DFT results

Compound	Space group	System	Theory	Mean density of states in a window of roughly ±0.2 eV centred on E_F [states/eV per atom]
Hf4CuGeN2	P-6m2	-	LAK	0.292
KIn2Cu3P2	R-3m	on the lattice of KNa2Cu3P2	PBEsol	0.439